When CaRu2GeC [Cmcm, No. 63] is calculated with r2SCAN, the bare intraband plasma frequency ħω_p is 3.63 eV, the lowest of the three principal unscreened plasma energies is 2.90 eV, the energy of the lowest-lying plasmon is 15.58 eV, the solar absorptance αs (opaque) is 46 %, the visible light transmittance of a 10 nm film is 34 % and the hyperbolic bandwidth is 0.00 eV.
When Sr5AuZn2 [I4/mcm, No. 140] is calculated with r2SCAN (remark: metallic, and in good metals electrons carry most of the heat), the B/G ratio is 2.22, the longitudinal acoustic velocity is 2.95 km/s, the S-wave velocity VS is 1.56 km/s, the average acoustic velocity is 1.75 km/s, the Debye temperature θD is 160 K and the κ_min is 0.32 W/m·K.